DFT results

Ga4Ca2SrO9 in R32
functional: DFT-r2SCAN
mass per unit volume: 5.260 g/cm3
⟨d_NN⟩: 2.046 Å
a-axis lattice constant: 5.385 Å
c lattice constant: 22.28 Å
mean Ga-site bond distance (CN = 6): 2.014 Å

rock-salt TaC
functional: DFT-r2SCAN
mass per unit volume: 14.37 g/cm3
⟨d_NN⟩: 2.234 Å
a-axis lattice constant: 4.468 Å
mean Ta-site bond distance (CN = 6): 2.234 Å
measured: density = 14.53 g/cm³ (NaCl type, theoretical density), a = 4.453 Å (B1 (NaCl type))

Pb3SnHgS5 in R3m
functional: DFT-HSE06
mass per unit volume: 7.354 g/cm3
⟨d_NN⟩: 2.902 Å
a-axis lattice constant: 4.145 Å
c lattice constant: 50.12 Å
mean S-site bond distance (CN = 6): 2.920 Å

Fe3Ru2Pt4Ni3 in P2/m
functional: DFT-PBEsol
remark: not the ground state
mass per unit volume: 14.34 g/cm3
⟨d_NN⟩: 2.579 Å
a-axis lattice constant: 5.232 Å
cell length b: 3.746 Å
c lattice constant: 8.108 Å
β (conventional cell): 104.9 degrees

HfMg4GeO8 in C2/m
functional: DFT-r2SCAN
mass per unit volume: 5.149 g/cm3
⟨d_NN⟩: 1.953 Å
a-axis lattice constant: 10.42 Å
cell length b: 5.971 Å
c lattice constant: 6.056 Å
β (conventional cell): 125.3 degrees

TaCdCu in P4/nmm
functional: DFT-r2SCAN
mass per unit volume: 11.83 g/cm3
⟨d_NN⟩: 2.754 Å
a-axis lattice constant: 2.867 Å
c lattice constant: 12.19 Å
mean Cd-site bond distance (CN = 12): 2.939 Å

AgSbSe2 in P4mm
functional: rev-vdW-DF2
mass per unit volume: 6.581 g/cm3
⟨d_NN⟩: 2.646 Å
a-axis lattice constant: 4.043 Å
c lattice constant: 5.984 Å
d_avg (Se site to first-shell neighbours): 2.761 Å
measured: AgSbSe2 (halite, Fm-3m): density = 6.6 g/cm³

Be2CuInTe4 in I-42m
functional: DFT-HSE06
mass per unit volume: 5.581 g/cm3
⟨d_NN⟩: 2.532 Å
a-axis lattice constant: 5.906 Å
c lattice constant: 12.06 Å
mean In-site bond distance (CN = 4): 2.775 Å

ZrSn3S7Te in P3m1
functional: r2SCAN+rVV10
mass per unit volume: 4.576 g/cm3
⟨d_NN⟩: 2.608 Å
a-axis lattice constant: 3.712 Å
c lattice constant: 24.31 Å
mean Zr-site bond distance (CN = 6): 2.574 Å

ZrHf2Se4Te2 in C2/m
functional: r2SCAN+D3(BJ)
mass per unit volume: 6.852 g/cm3
⟨d_NN⟩: 2.711 Å
a-axis lattice constant: 14.68 Å
cell length b: 3.840 Å
c lattice constant: 9.147 Å
β (conventional cell): 106.6 degrees

Cu2Co5V in I4/mmm
functional: DFT-PBEsol
remark: doubtful
mass per unit volume: 9.150 g/cm3
⟨d_NN⟩: 2.456 Å
a-axis lattice constant: 3.491 Å
c lattice constant: 14.08 Å
mean Co-site bond distance (CN = 12): 2.472 Å

Fe2InGa3Se8 in C2, spins alternating (001) planes
functional: DFT-PBEsol
mass per unit volume: 5.232 g/cm3
⟨d_NN⟩: 2.419 Å